Q: What does HSE06 give for KNa2 [P6_3/mmc, no. 194] (after r2SCAN structural relaxation) (remark: a lower, magnetic state may exist)?
A: The mean Fermi velocity v_F is 8.10 ×10⁵ m/s.